Simulation summary

S substituting for W at the coincidence interface of tetragonal WSi2(110) with Ti-terminated TiN(111), one solute atom per 0.71 nm², matched at 4:9 surface cells, rotated by 0.2°, TiN strained by 1.2% and 0.4% by DFT-r2SCAN (remark: not checked against measurements; an idealized interface, with no sites tried inside the TiN; the solute relaxes over 1 Å off that site) -> E_seg at the most stable segregation site, relative to a substitutional site in bulk WSi2 (negative if bound) -3.48 eV
Si-site P at the symmetric tilt grain boundary with (103) boundary plane and [010] tilt axis in C11b WSi2, one segregated atom for every 1.00 nm² of boundary by RPBE (remark: not checked against measurements) -> E_seg at the most stable segregation site, relative to a substitutional site in bulk WSi2 (negative if bound) -0.20 eV